According to PBEsol+DMFT, a platinum-on-gold substitution in cubic Au1 Ni1 Sb1 in F4̄3m, #216 (1/8 substitution) has a maximum dynamically screened moment of a d shell in the paramagnetic state of 0.093 μ_B and a largest instantaneous d-electron local moment of 0.964 μ_B.